Ir(111), with a quarter layer of O in fcc hollows (2×2), surface Ir atom (bonded to 9 Ir, and to Cl of the adsorbate; 1.2 Å below the adsorbate-free surface's top heavy atom) beside intact adsorbed Si2Cl6, coverage 0.98 per nm² by r2SCAN ΔSCF on r2SCAN+rVV10 geometries (remark: its lab check passed, but had no case like this; at best metastable, as a reacted form is lower) -> Fermi-referenced Ir 4f7/2 XPS binding energy calibrated to a single measured peak 60.21 eV, iridium 4f7/2 core-electron binding energy shift (ΔCEBE) from the same level in the substrate -0.60 eV, initial-state contribution to the Ir 4f7/2 core-level shift relative to the substrate peak -0.58 eV, final-state component of the Ir 4f7/2 CLS (referenced to the substrate line) -0.02 eV